Computed values

the gas-phase electron–WHCl5 collision process yielding the WCl5⁺ fragment ion, a neutral H atom and 2 free electrons was studied in r2SCAN-D4//ωB97X-D3(BJ) (remark: not checked against measurements), where its thermochemical onset at 0 K equals 9.77 eV.
decomposition of adsorbed Mo(C2H5)F3 to adsorbed MoF3 and adsorbed C2H5 on the Mo(110) surface was studied in harmonic transition-state theory on RPBE//rev-vdW-DF2, where its log₁₀ of the forward rate constant kf (s⁻¹) at 200 °C equals 8.5, its log₁₀ of the forward rate constant kf (s⁻¹) at 300 °C equals 9.3, its log₁₀ of the forward rate constant kf (s⁻¹) at 400 °C equals 9.9 and its log10 of the backward rate constant in site⁻¹ s⁻¹ at 300 °C and unit coverages equals 6.4.
A Zn atom (bonded to 4 O at 1.91 to 2.03 Å) in gallium zinc oxide (amorphous, 2 Ga per 1 Zn) (defect-free, melt-quenched sample 1) was studied in DFT-r2SCAN (remark: such values missed their lab check; a learned potential made the glass), where its nuclear quadrupole coupling constant C_Q of ⁶⁷Zn equals -19.6 MHz and its ηQ equals 0.39.
Within transition-state theory on ωB97M-V//r2SCAN+rVV10, tetrakis(dimethylamido)hafnium adsorbed on a full inhibitor layer of CF3COOH (bound by CF3COOH + NH2* → C2O2F3* + NH3; 3.4 per nm²) on amorphous Si3N4 surface with 4.3 NH2 nm⁻² and 4.3 NH nm⁻² (cell footprint 1.16 nm², gas pressure set to 10 Pa) (remark: not checked against measurements; one patch of a glass that a learned potential made; the slab has a lower form; with estimated vibrations) is found to have a common logarithm of the fraction of sites occupied by the intact molecule at equilibrium at 250 °C, disregarding reactions of -7.5.
A freestanding 1.57-nm-diameter nanowire oriented along the [110] direction of Cu (copper) (space group Fm-3m) (43-atom repeat unit) was studied in RPBE on rescaled r2SCAN geometries (remark: not checked against measurements), where its energy ΔE above the bulk crystalline phase (T = 0 K) equals 0.234 eV/atom and its effective surface energy γ_eff at 0 K (excess energy per nominal area) equals 1.22 J m⁻².
the gas-phase reaction AsH2I → AsH2 + I was studied in r2SCAN-D4//PBE0-D3(BJ), where its bond dissociation energy at 298 K (as an enthalpy) equals 197.9 kJ mol⁻¹.
Within LAK on r2SCAN geometries, an O atom (bonded to 2 In and 1 Ga; 3.07 Å from the defect) at an O vacancy (charge 0; the missing O was bonded to 3 In; nearest metals In at 1.7 Å, In at 2.1 Å, In at 2.1 Å, In at 3.1 Å and In at 3.6 Å) in amorphous InGaZnO_x (In/Ga/Zn molar ratio 10/1/1) (remark: such values missed their lab check; a learned potential made the glass) is found to have a ¹⁷O C_Q of 4.72 MHz.
Within ωB97M-V/SMD//B3LYP-D4, the aqueous cleavage of the B-O bond of B(OH)2-OSi(OH)3 (a cluster model of borosilicate glass) by water (helped by NH4⁺) (3 further explicit waters, etchant at 1 mol/L, associative path) (remark: this method missed its lab check) is found to have a gas-phase ΔEel part of the activation Gibbs energy at 25 °C of -30.6 kJ mol⁻¹, a continuum solvation term of the activation Gibbs energy ΔG‡ at 25 °C of 30.9 kJ mol⁻¹, a zero-point vibrational energy (ZPVE) contribution to the Gibbs energy of activation at 25 °C of 2.4 kJ mol⁻¹, a thermal enthalpy contribution to the Gibbs free energy of activation at 25 °C of -7.0 kJ mol⁻¹ and an entropy term (-TΔS) of the free energy barrier at 25 °C of 70.2 kJ mol⁻¹.
Interstitial Co in V2N (space group P-31m) was studied in DFT-r2SCAN, where its partial charge on cobalt from Bader analysis equals -1.29 e, its local magnetic moment on Co equals 0.0 Bohr magnetons, its relaxation volume equals 13.0 Å^3 and its minimum Co-V distance equals 2.04 Å.
Within rev-vdW-DF2, the reaction Ti(N(CH3)2)4(g) + 2/3 Si3H8(g) → TiSi2(s) + 4 CH3NCH2(g) + 14/3 H2(g) (remark: this method missed its lab check, putting depositions too far uphill) is found to have a reaction energy from total electronic energies of 4.43 eV, a Gibbs free energy change at 200 °C for gaseous reactants and products each at 1 bar of -0.58 eV, a Gibbs free energy change at 300 °C for gaseous reactants and products each at 1 bar of -1.47 eV and a Gibbs free energy change at 400 °C for gaseous reactants and products each at 1 bar of -2.36 eV.
a C dangling bond (backed by three Si) near the interface of SiO2 on the polar faces of 4H-SiC (model 4) (0.8 Å into the 4H-SiC from interface 2, the C face, (000-1), of 4H-SiC against SiO2, total charge 0, reaction: C• + H2 → C-H + H) was studied in DFT-HSE06 (remark: one path at one site in one model; this method missed its lab check), where its initial-state energy on the reaction path, measured from the bare neutral dangling bond and isolated H2 equals 0.33 eV, its transition-state energy relative to the isolated neutral dangling bond and gas-phase H2 equals 0.90 eV, its energy change from the isolated neutral dangling bond and gaseous H2 to the final state equals 0.30 eV and its reaction energy from isolated reactants to isolated products equals 0.12 eV.
a two-atom system of uncharged Na and V in free space (vs. Ecm, classical scattering on the repulsive part of V(r), lowest state found) was studied in scalar-relativistic MP2 (remark: not checked against measurements; less sure, as one determinant describes the pair poorly), where its σm at 100 eV equals 2.85 Å², its σm at 300 eV equals 1.49 Å², its σm at 1000 eV equals 0.688 Å² and its σm at 3000 eV equals 0.306 Å².
[Au(C2O4)(H2O)2]+ in aqueous media (square planar, singlet, ligand bound by 2 carboxyl O; ligand, in any protonation state: oxalate) was studied in ωB97M-V/SMD//B3LYP-D4 with no outer waters, where its HOMO energy equals -10.960 eV, its LUMO energy (may be a diffuse state) equals -2.330 eV, its ΔG_solv (implicit solvent) equals -466.2 kJ mol⁻¹ and its molecular dipole moment referenced to the center of mass equals 22.59 D.
Within PBE0-D3(BJ)//ωB97X-D3(BJ), gaseous SiF3(OPh) (name: trifluoro(phenoxy)silane) (remark: not checked against measurements; the ion is at best metastable) is found to have an adiabatic electron affinity (AEA) of -0.17 eV and a negative-ion vertical detachment energy of 2.41 eV.
Within optB88-vdW//rev-vdW-DF2, the bond-breaking step that turns adsorbed Al(CH3)Cl2 into adsorbed Al(CH3)Cl plus chlorine adatom on Al/Rh-terminated RhAl(110) (remark: this method puts whole depositions too far uphill) is found to have a reaction energy at infinite separation of the adsorbed species of -0.06 eV.
Within PBEsol (partly with r2SCAN force constants) + T-matrix and Boltzmann transport, Ga on C's site in 4H-SiC (space group P63mc) (4H polytype, hexagonal (h) C site, charge +2, 3 unpaired electrons, no free-carrier scattering, 1e20 defects/cm³, 300 K, relaxation-time approximation) (remark: the same calculation in r2SCAN missed its lab check on dopants that give free carriers; the defect's scattering is probably a little low; leaves out scattering by the defect's spin or reorientation; from a small supercell, whose images affect the defect strongly) is found to have a frequency below which phonons carry 50% of the heat of 2.6 THz and a phonon mean free path at 50% cumulative thermal conductivity of 1200 nm.